We ran revPBE on a thin (111)-oriented layer of Au (slab thickness of about 9 Å) and found that its WF is 4.82 eV.

We ran GGA-PBEsol on the CdCoO₂(101̄0) surface (R3̄m) (film 5.3 angstroms in thickness) and found that its WF is 4.30 eV.

When a two-dimensional structure of MnOF (Pnma) (number of layers: 1) is calculated with r2SCAN+rVV10, the WF is 7.15 eV.

Experimentally, the (001) surface of Ni (Fm-3m) has a work function of 5.22 eV ((001) face). When the Ni(001) surface (film 10.4 angstroms in thickness) is calculated with GGA-PBEsol, the WF is 5.05 eV.

When the MoRu(110) surface (Pm3̄m) (film 6.6 angstroms in thickness) is calculated with GGA-PBE, the WF is 4.63 eV.

We ran GGA-PBE on the Zr₂Al(101) surface (I4/mcm) (film 12.7 angstroms in thickness) and found that its WF is 3.64 eV.

We ran GGA-PBE on the HfZr₂N₃(101̄0) surface (P3̄m1) (film 11.1 angstroms in thickness) and found that its WF is 3.30 eV.

Measurements on GeO2 (rutile, P42/mnm) find a work function of 5.5 eV. When the GeO₂(001) surface (I4₁/amd) (film 9.1 angstroms in thickness) is calculated with PBE+D3, the WF is 6.87 eV.

We ran GGA-PBE on the LaNi₂Si₂(100) surface (I4/mmm) (film 4.1 angstroms in thickness) and found that its WF is 3.75 eV.

We ran r²SCAN on the (001) surface of Ni2Cu3 (C2/m) (4.0 Å film) (remark: doubtful) and found that its WF is 4.34 eV.

We ran r²SCAN on the Nb₂AlC MAX phase(101̄0) surface (film 8.1 angstroms in thickness) and found that its WF is 4.19 eV.

When the Hf₂MnCo(110) surface (P4/mmm) (film 4.4 angstroms in thickness) is calculated with GGA-PBEsol (remark: doubtful), the WF is 4.01 eV.

When the L12 ZrIr₃(111) surface (film 9.2 angstroms in thickness) is calculated with GGA-PBE, the WF is 4.73 eV.

When the NiAs-type SnCu(101̄0) surface (P6₃/mmc) (film 10.7 angstroms in thickness) is calculated with GGA-PBEsol, the WF is 4.42 eV.

When the ZrGa₃(100) surface (I4/mmm) (film 3.9 angstroms in thickness) is calculated with GGA-PBE, the WF is 3.96 eV.

We ran GGA-PBEsol on the NbVC(010) surface (P2₁/m) (film 6.0 angstroms in thickness) and found that its WF is 3.49 eV.